Relaxed structures from a DFT study of the aqueous cleavage of the Ge-O bond of Ge(OH)3-OGe(OH)3 (a cluster model of GeO2) by acid hydrolysis with H3O⁺; 4 further explicit waters

They can include metastable forms and fragments. Learned potentials proposed many of the starting structures.

The reactants' complex (2 Ge, 17 H and 12 O atoms, charge +1, singlet), relaxed in B3LYP-D4 in a continuum of water:
31
pbc="F F F"
O 0.579 0.996 3.503
Ge 0.439 -0.034 2.068
O 0.596 -1.766 2.437
O 1.727 0.454 0.966
O -1.189 0.035 1.386
Ge -1.943 0.901 0.045
O -1.557 2.639 0.076
O -1.402 0.28 -1.524
O -3.655 0.53 0.274
O 1.254 2.774 -0.227
O -0.56 -3.416 0.591
O -0.216 -2.066 -1.526
O 2.072 -0.926 -1.333
O 0.879 1.269 -2.531
H -0.124 0.837 4.155
H 1.435 -2.009 2.863
H 1.581 1.37 0.571
H -1.919 3.087 0.86
H -0.61 0.75 -1.915
H -4.211 0.901 -0.431
H 0.305 2.906 -0.021
H 1.228 2.406 -1.138
H 2.058 -0.496 -0.438
H -0.154 -2.882 1.317
H -0.4 -2.614 -0.661
H -1.495 -3.516 0.833
H -0.79 -1.236 -1.511
H 0.743 -1.711 -1.464
H 2.911 -1.404 -1.411
H 0.967 1.448 -3.479
H 1.452 0.493 -2.337

The products' complex (2 Ge, 17 H and 12 O atoms, charge +1, singlet), relaxed in B3LYP-D4 in a continuum of water:
31
pbc="F F F"
O 2.238 1.576 -0.941
Ge 1.285 1.917 0.512
O 1.842 3.447 1.21
O -0.424 2.207 0.117
O 1.517 0.584 1.665
Ge 1.087 -2.099 -0.643
O 1.27 -3.713 -1.336
O 2.352 -1.772 0.541
O 1.115 -0.842 -1.931
O -0.524 -2.077 0.099
O -2.486 -0.611 -0.75
O -0.996 0.862 -2.219
O -0.684 -0.775 2.435
O -2.487 0.929 1.319
H 1.948 0.732 -1.354
H 2.687 3.358 1.682
H -0.642 1.848 -0.778
H 2.072 -3.807 -1.877
H 2.186 -0.898 0.978
H 1.56 -1.143 -2.742
H -1.761 -1.274 -0.48
H -0.521 -1.702 1.025
H 0.68 0.184 2.022
H -2.621 -0.019 0.073
H -2.018 -0.01 -1.433
H -0.209 0.267 -2.281
H -1.19 1.185 -3.112
H -0.783 -1.166 3.316
H -1.472 -0.205 2.279
H -3.242 1.468 1.6
H -1.781 1.549 1.003

An intermediate (2 Ge, 17 H and 12 O atoms, charge +1, singlet), relaxed in B3LYP-D4 in a continuum of water:
31
pbc="F F F"
O 0.512 -1.731 2.421
Ge -0.536 -0.679 1.468
O -1.245 -1.48 0.04
O -1.975 -0.265 2.421
O 0.348 0.775 1.001
Ge 0.901 1.464 -0.549
O 1.652 3.075 -0.423
O 2.796 0.687 0.015
O 1.116 0.404 -1.989
O 0.903 -2.242 -1.402
O -2.587 0.414 -1.19
O 2.618 -1.882 0.662
O -0.722 2.122 -1.179
O -3.974 0.911 0.907
H 1.359 -1.88 1.93
H -1.849 1.152 -1.223
H -1.771 0.116 3.291
H 2.528 3.04 -0.007
H 2.777 -0.282 0.28
H 0.429 0.601 -2.648
H -4.065 1.857 1.105
H -0.534 -1.877 -0.533
H 1.042 -1.33 -1.761
H -2.102 -0.403 -0.846
H -3.208 0.673 -0.411
H 2.116 -2.22 -0.121
H 3.427 -2.412 0.729
H -1.01 2.914 -0.699
H 0.908 -2.847 -2.159
H -3.32 0.566 1.561
H 3.466 0.759 -0.687

An intermediate (2 Ge, 17 H and 12 O atoms, charge +1, singlet), relaxed in B3LYP-D4 in a continuum of water:
31
pbc="F F F"
O -1.594 2.603 -0.682
Ge -0.278 2.624 0.478
O 0.384 4.252 0.358
O -0.679 2.202 2.142
O 0.99 1.406 -0.021
Ge 1.102 -0.551 0.353
O 2.83 -0.426 0.729
O 0.49 -0.823 -1.308
O -0.05 -0.401 1.7
O -0.917 -3.759 0.54
O -2.386 -1.508 0.901
O -2.133 0.028 -1.338
O 2.332 2.117 -2.083
O 1.315 -2.532 0.562
H -1.852 1.676 -0.938
H 1.015 4.45 1.07
H -0.516 1.23 2.237
H 3.115 0.502 0.774
H 0.573 -1.75 -1.585
H -0.917 -0.846 1.501
H 1.537 1.688 -0.845
H -1.569 -3.02 0.632
H -1.105 -4.173 -0.317
H -3.209 -1.423 1.406
H -2.493 -0.962 0.083
H -2.624 -0.133 -2.159
H -1.216 -0.304 -1.494
H 2.356 1.396 -2.733
H 3.263 2.298 -1.874
H 0.429 -3.065 0.551
H 1.806 -2.798 1.359

An intermediate (2 Ge, 17 H and 12 O atoms, charge +1, singlet), relaxed in B3LYP-D4 in a continuum of water:
31
pbc="F F F"
O 2.358 1.794 -0.823
Ge 1.082 1.694 0.392
O 1.501 2.539 1.879
O -0.446 2.463 -0.081
O 0.799 -0.061 0.683
Ge 1.179 -1.781 -0.522
O 1.391 -3.293 -1.514
O 2.599 -2.017 0.537
O 1.274 -0.544 -1.846
O -0.491 -2.206 0.03
O -2.385 -0.547 -0.505
O -1.082 0.819 -2.248
O -0.697 -0.372 2.778
O -2.456 1.227 1.379
H 2.243 1.029 -1.43
H 2.338 2.233 2.264
H -0.758 2.079 -0.935
H 2.324 -3.469 -1.71
H 2.69 -1.276 1.156
H 1.575 -0.967 -2.668
H -1.666 -1.226 -0.242
H -0.719 -3.107 -0.257
H 0.247 -0.236 1.521
H -2.496 0.11 0.266
H -1.968 -0.01 -1.269
H -0.225 0.324 -2.271
H -1.365 0.951 -3.166
H -0.305 0.045 3.561
H -1.425 0.228 2.498
H -3.275 1.705 1.58
H -1.838 1.873 0.962
